Ru deposition on an Ru(0001) substrate by thermal ALD with sequential exposures to RuCl4 and then HCHO (doses: 10 Pa for 2 s then 100 Pa for 10 s, with 5 s purges) was studied in a mean-field microkinetic model on optB88-vdW//rev-vdW-DF2 (worse than guessing on published processes) (remark: this model missed its lab check; no growth of Ru; that may be false, as this functional puts deposition too far uphill), where its net Ru growth per cycle at 100 °C equals 0.00 atoms/nm² and its net Ru growth per cycle at 200 °C equals 0.11 atoms/nm².